Computed values

When a neutral Ni vacancy (site 1 of 2) in RhCo2Ni3Al6 (space group P4/mmm) (48-atom cell, from the pure elements) is calculated with DFT-PBEsol, the defect formation energy is 1.23 eV. When ordered In0.125Ga0.125Al0.75N (space group No. 156) is calculated with DFT-HSE06 (remark: doubtful: it includes the strain energy of another functional's geometry), the energy of formation is -1.18 eV/atom.